DFT results

TiNbGe2Si2 (space group C2)
functional: MACE-MPA-0 (machine-learned potential)
lowest optical-branch frequency at the BZ center (negative for an imaginary mode): 132.1 cm^-1

T2-MgAl2C2
functional: RPA@r2SCAN
formation energy from the elements: -0.26 eV atom⁻¹

CsSr2O6I (space group R3)
functional: BLYP+D3(BJ)
electron effective mass: 0.83 m₀

ZnGa3 (space group P-6m2), in the unit cell of ZnAl3
functional: PET-OMAD-S (machine-learned potential)
lowest optical-branch frequency at the BZ center (negative for an imaginary mode): -39.35 cm^-1

B7NAs6 (space group R3)
functional: SCAN0
calculated minimum direct energy gap: 4.131 eV

K2AuBr2Cl2 (space group Cmmm)
functional: optB88-vdW
remark: doubtful: a missing or small moment may come from starting with too little spin, or none
average DOS within approximately ±0.4 eV of the Fermi level: 0.322 states/eV per atom

Li2Ge4Sb5As (space group Cm)
functional: PBEsol
average DOS within approximately ±0.4 eV of the Fermi level: 0.161 states/eV per atom
VRH shear modulus G: 15.19 GPa
Hill Young's modulus EH: 40.06 GPa
Hill-averaged Poisson ratio: 0.318
aggregate compressional wave velocity VP: 3.396 km s⁻¹
polycrystalline transverse sound velocity: 1.754 km s⁻¹

CaPt3B (space group P4mm), in the unit cell of LaPt3B
functional: PBEsol
phonon-limited basal-plane resistivity at 300 K: 18.20 μΩ cm
c-axis resistivity due to electron-phonon scattering at 300 K: 17.35 μΩ cm
electron-phonon coupling parameter: 0.342
electron mean free path λ (300 K): 9.411 nm